Computed values

A surface Ru atom (bonded to 6 Al and 4 Ru, and to Cl of the adsorbate; 0.1 Å above the adsorbate-free surface's top heavy atom; one of 3 alike) beside intact adsorbed MoOCl4 on pristine RuAl(110) (areal coverage of 1.00 per square nanometer) was studied in r2SCAN ΔSCF on r2SCAN+rVV10 geometries (remark: its lab check passed, but had no case like this; at best metastable, as a reacted form is lower), where its Ru 3d5/2 binding energy shift relative to the substrate peak equals 0.07 eV, its ΔBE_initial(Ru 3d5/2) vs. substrate peak equals 0.16 eV and its final-state component of the Ru 3d5/2 CLS (referenced to the substrate line) equals -0.09 eV.